Calculated properties

| Crystal | System | Functional | Remark | Mean F-Zn bond order ICOBI (added F bonded to 3 Zn, with at least one of those over 0.6 Å above it) |
|---|---|---|---|---|
| a rearranged form of fluorinated wurtzite ZnO(10-10), with F, after replacing 0.7 O per nm² by 2 F each | 1.34 nm² cell | r²SCAN+rVV10 | from a provisional projection | 0.13 |